Calculated properties

| Crystal | Space group | System | Method | Result |
|---|---|---|---|---|
| Al₂Au₂YSr | No. 31 | - | MACE-MPA-0 (machine-learned potential) | formation energy -0.67 eV per atom |
| AgK₂Cs₃Sb₂ | No. 166 | Ag-site Cd, 1 of 4 replaced | TASK | largest spin moment on one atom 0.110 μB |